r2SCAN+rVV10 predicts that C<sub>13</sub>SbN<sub>2</sub>H<sub>11</sub>Br<sub>2</sub> (No. 8) has a mean Bader charge on nitrogen atoms of -1.36 e, a mean Bader charge on hydrogen atoms of 0.09 e, a mean Bader charge on carbon atoms of 0.12 e, a mean Bader charge on antimony atoms of 1.45 e and a mean Bader charge on bromine atoms of -0.65 e.
r²SCAN predicts that Sc<sub>2</sub>AuZn (No. 59) has a mean Bader charge on scandium atoms of 1.55 e, a mean Bader charge on gold atoms of -2.14 e and a mean Bader charge on zinc atoms of -0.96 e.
r²SCAN predicts that LaHfIr<sub>2</sub>Al (No. 119) has a mean Bader charge on lanthanum atoms of 1.57 e, a mean Bader charge on hafnium atoms of 1.55 e, a mean Bader charge on iridium atoms of -2.43 e and a mean Bader charge on aluminum atoms of 1.73 e.
r²SCAN gives YAu<sub>4</sub>Al<sub>8</sub>Si (No. 139) a mean Bader charge on yttrium atoms of 1.75 e, a mean Bader charge on gold atoms of -3.61 e, a mean Bader charge on aluminum atoms of 1.84 e and a mean Bader charge on silicon atoms of -2.04 e.
r²SCAN predicts that NbCoGa (No. 189) has a mean Bader charge on niobium atoms of 1.04 e, a mean Bader charge on cobalt atoms of -0.82 e and a mean Bader charge on gallium atoms of -0.22 e.
r²SCAN gives Sr2Pt3Zn (P63/mmc) a mean Bader charge on strontium atoms of 1.33 e, a mean Bader charge on platinum atoms of -0.99 e and a mean Bader charge on zinc atoms of 0.30 e.
r²SCAN gives Zr<sub>5</sub>N<sub>6</sub> (No. 12) a mean Bader charge on zirconium atoms of 2.19 e and a mean Bader charge on nitrogen atoms of -1.83 e.
r2SCAN+rVV10 gives C24H24BN (I-42m) a mean Bader charge on carbon atoms of -0.15 e, a mean Bader charge on hydrogen atoms of 0.12 e, a mean Bader charge on boron atoms of 1.99 e and a mean Bader charge on nitrogen atoms of -1.14 e.
r²SCAN predicts that Ra3CdGe2O8 (P-3m1) has a mean Bader charge on radium atoms of 1.64 e, a mean Bader charge on cadmium atoms of 1.37 e, a mean Bader charge on germanium atoms of 2.37 e and a mean Bader charge on oxygen atoms of -1.38 e.
r²SCAN predicts that Ba2Mg4InGe3 (P-4m2) has a mean Bader charge on barium atoms of 1.19 e, a mean Bader charge on magnesium atoms of 1.46 e, a mean Bader charge on indium atoms of -1.24 e and a mean Bader charge on germanium atoms of -2.32 e.
r²SCAN gives Fe<sub>4</sub>Co<sub>3</sub> (No. 12) a mean Bader charge on iron atoms of 0.16 e and a mean Bader charge on cobalt atoms of -0.21 e.
r²SCAN predicts that PdPtCuAg (No. 160) has a mean Bader charge on palladium atoms of -0.18 e, a mean Bader charge on platinum atoms of -0.28 e, a mean Bader charge on copper atoms of 0.30 e and a mean Bader charge on silver atoms of 0.16 e.
r2SCAN+U+rVV10 gives Ca<sub>2</sub>PbFeCl<sub>8</sub> (No. 10) a mean Bader charge on calcium atoms of 1.60 e, a mean Bader charge on lead atoms of 1.36 e, a mean Bader charge on iron atoms of 1.40 e and a mean Bader charge on chlorine atoms of -0.75 e.
r²SCAN predicts that MgGa<sub>2</sub>Al (No. 123) has a mean Bader charge on magnesium atoms of 1.58 e, a mean Bader charge on gallium atoms of -0.88 e and a mean Bader charge on aluminum atoms of 0.19 e.
r²SCAN predicts that Ti<sub>6</sub>FeNi (No. 139) has a mean Bader charge on titanium atoms of 0.50 e, a mean Bader charge on iron atoms of -1.46 e and a mean Bader charge on nickel atoms of -1.53 e.
r²SCAN gives AgCuS (Cmcm) a mean Bader charge on silver atoms of 0.34 e, a mean Bader charge on copper atoms of 0.44 e and a mean Bader charge on sulfur atoms of -0.78 e.
r²SCAN predicts that ordered Ga<sub>0.375</sub>Al<sub>0.625</sub> (No. 69) has a mean Bader charge on gallium atoms of -0.65 e and a mean Bader charge on aluminum atoms of 0.39 e.
r²SCAN predicts that YMgNi<sub>17</sub> (No. 160) has a mean Bader charge on yttrium atoms of 1.76 e, a mean Bader charge on magnesium atoms of 1.64 e and a mean Bader charge on nickel atoms of -0.20 e.
r²SCAN gives Pu<sub>2</sub>Ir<sub>3</sub>Zn (No. 166) a mean Bader charge on plutonium atoms of 1.30 e, a mean Bader charge on iridium atoms of -0.96 e and a mean Bader charge on zinc atoms of 0.29 e.
r²SCAN predicts that La5TaN6 (C2/m) has a mean Bader charge on lanthanum atoms of 1.64 e, a mean Bader charge on tantalum atoms of 2.45 e and a mean Bader charge on nitrogen atoms of -1.78 e.
r²SCAN gives MgTiRh<sub>2</sub> (No. 123) a mean Bader charge on magnesium atoms of 1.58 e, a mean Bader charge on titanium atoms of 1.53 e and a mean Bader charge on rhodium atoms of -1.56 e.
r2SCAN+U gives LaW9O28 (P6mm) a mean Bader charge on lanthanum atoms of 2.18 e, a mean Bader charge on tungsten atoms of 3.17 e and a mean Bader charge on oxygen atoms of -1.10 e.
r²SCAN gives Ba<sub>3</sub>Mg<sub>2</sub>Au<sub>4</sub> (No. 12) a mean Bader charge on barium atoms of 1.25 e, a mean Bader charge on magnesium atoms of 1.37 e and a mean Bader charge on gold atoms of -1.62 e.
r²SCAN gives La<sub>2</sub>Cu<sub>3</sub>InGe<sub>4</sub> (No. 115) a mean Bader charge on lanthanum atoms of 1.53 e, a mean Bader charge on copper atoms of -0.23 e, a mean Bader charge on indium atoms of 0.25 e and a mean Bader charge on germanium atoms of -0.65 e.
r²SCAN gives UCo4B (P6/mmm) a mean Bader charge on uranium atoms of 1.39 e, a mean Bader charge on cobalt atoms of -0.24 e and a mean Bader charge on boron atoms of -0.44 e.
r2SCAN+rVV10 gives C<sub>30</sub>H<sub>26</sub>N<sub>8</sub>NiO<sub>4</sub>S<sub>6</sub> (No. 2) a mean Bader charge on nickel atoms of 0.54 e, a mean Bader charge on carbon atoms of 0.15 e, a mean Bader charge on oxygen atoms of -0.50 e, a mean Bader charge on nitrogen atoms of -0.91 e, a mean Bader charge on hydrogen atoms of 0.10 e and a mean Bader charge on sulfur atoms of 0.28 e.
r²SCAN gives ZrNiBi (No. 216) a mean Bader charge on zirconium atoms of 1.44 e, a mean Bader charge on nickel atoms of -0.81 e and a mean Bader charge on bismuth atoms of -0.63 e.
r²SCAN predicts that BaPd<sub>3</sub>O<sub>4</sub> (No. 223) has a mean Bader charge on barium atoms of 1.52 e, a mean Bader charge on palladium atoms of 0.81 e and a mean Bader charge on oxygen atoms of -0.99 e.
r2SCAN+rVV10 predicts that NbI2Br2 (Immm) has a mean Bader charge on niobium atoms of 1.69 e, a mean Bader charge on iodine atoms of -0.36 e and a mean Bader charge on bromine atoms of -0.49 e.
r2SCAN+U gives MgMnF5 (P-1) a mean Bader charge on magnesium atoms of 1.81 e, a mean Bader charge on manganese atoms of 2.08 e and a mean Bader charge on fluorine atoms of -0.78 e.
r2SCAN+U gives Ni3TiSb2(PO4)6 (R3) a mean Bader charge on nickel atoms of 1.46 e, a mean Bader charge on titanium atoms of 2.50 e, a mean Bader charge on antimony atoms of 2.59 e, a mean Bader charge on phosphorus atoms of 3.89 e and a mean Bader charge on oxygen atoms of -1.47 e.
r²SCAN predicts that Sr3Ag2Sn3 (Cmcm) has a mean Bader charge on strontium atoms of 1.36 e, a mean Bader charge on silver atoms of -0.69 e and a mean Bader charge on tin atoms of -0.90 e.